DFT results

HSE run on monoclinic gallium oxide, point defect Znᵢ, charge +2 finished: on-site force constant of Zn along the softest direction = 6.4 eV/Å², on-site IFC of Zn (intermediate axis) = 15.9 eV/Å², Zn self-force constant along the stiffest principal axis = 22.9 eV/Å²